- Ge2SiC3 in P3m1: MACE-MPA-0 (machine-learned potential) V/N 12.2 Å3/atom
- ordered Sn0.5Si0.5C in P-4m2, tetragonal: PBE V/N 13.2 Å3/atom
- Fe3Co3Si2 in R3m, rhombohedral, (0001) in-plane biaxial strain of -3%: PET-OMat-S (machine-learned potential) V/N 10.7 Å3/atom
- GeSiN2 in R3m, +2% biaxial strain in the (0001) plane, other dimensions held: PBE+D3(BJ) computed band gap E_g 1.76 eV
- chromium dibromide in C2/m, monoclinic, under 1.5 GPa: LDA (VWN) (remark: not the ground state) maximum local spin moment 3.534 μ_B
- ordered W0.875Mo0.125 in C2/m, monoclinic, -1.6% uniaxial deformation along [010]: PBE V/N 16.0 Å3/atom
- ScIrSi3 in I4mm, tetragonal, cell parameters taken from LaIrSi3: PBE density of states N(E) averaged over approximately E_F ± 0.2 eV 0.322 states/eV per atom
- Pd5IrGeSi2 in Amm2, orthorhombic, (010) in-plane biaxial strain of -1.5%: r2SCAN cell length a 3.661 Å, unit-cell edge length b 11.10 Å, lattice constant c 6.437 Å, theoretical density 10.84 g/cm3, mean nearest-neighbour distance 2.440 Å, distance from silicon to the closest atom in its first coordination shell 2.324 Å
- Pb2SeCTe5 in P3m1, trigonal, under 2 GPa: LDA computed band gap E_g 0.00 eV
- Au4AgIn2Sn in Pmm2, orthorhombic: PET-OMAD-S (machine-learned potential) V/N 19.8 Å3/atom
- Bi2RuAlO6 in P4/mmm: MACE-MPA-0 (machine-learned potential) V/N 11.8 Å3/atom
- Na2TaNbSe6 in R3, rhombohedral: HSE06@PBE computed direct band gap 1.630 eV